DFT results

gas-phase ion-pair formation e⁻ + Mo(NtBu)Me → Mo(NtBu)⁺ + CH3⁻ + e⁻ by B2GP-PLYP-D3(BJ)//ωB97X-D3(BJ) (remark: not checked against measurements; spin-contaminated) -> thermochemical reaction threshold ΔE(0 K) 8.88 eV
gas-phase negative ion formation via e⁻ + HfF₃(OH) → HfF₂(OH)⁻ + F by PBE0-D3(BJ)//ωB97X-D3(BJ) (remark: not checked against measurements) -> thermochemical reaction threshold ΔE(0 K) 5.90 eV
gas-phase negative ion formation via e⁻ + NbOF₃ → NbOF₂⁻ + F by B2GP-PLYP-D3(BJ)//ωB97X-D3(BJ) (remark: not checked against measurements) -> thermochemical reaction threshold ΔE(0 K) 4.68 eV
the gas-phase ion-pair formation e⁻ + SbS → Sb⁺ + S⁻ + e⁻ by B2GP-PLYP-D3(BJ)//ωB97X-D3(BJ) (remark: not checked against measurements; an atom's spin-orbit lowering may be too small) -> thermochemical reaction threshold ΔE(0 K) 10.19 eV
gas-phase electron–HfH₂Cl collision process yielding the HfHCl⁺ fragment ion, a neutral H atom and 2 free electrons by CCSD(T)//ωB97X-D3(BJ) (remark: not checked against measurements) -> thermochemical reaction threshold ΔE(0 K) 10.36 eV
gas-phase dissociative electron attachment e⁻ + Ti(OMe)4(OH2) → Ti(OMe)3(OH2)⁻ (as loosely held pieces) + OCH3 by B2GP-PLYP-D3(BJ)//ωB97X-D3(BJ) (remark: not checked against measurements; a ground state's spin is unsure) -> thermochemical reaction threshold ΔE(0 K) 4.06 eV
gas-phase ion-pair formation e⁻ + MgMe(OH) → Mg(OH)⁺ + CH3⁻ + e⁻ by r2SCAN-D4//ωB97X-D3(BJ) (remark: not checked against measurements) -> thermochemical reaction threshold ΔE(0 K) 10.06 eV
electron-induced dipolar dissociation of gaseous RhCl(OH) into RhCl⁺ and OH⁻ by PBE0-D3(BJ)//ωB97X-D3(BJ) (remark: not checked against measurements) -> thermochemical reaction threshold ΔE(0 K) 10.31 eV